Br$_2$Cl$_4$HOs (space group C2/m)
functional: LDA
remark: doubtful
energy of mixing ΔE$_{mix}$ (reference states: OsHBr$_6$ and OsHCl$_6$, both in space group C2/m): 21.94 meV/atom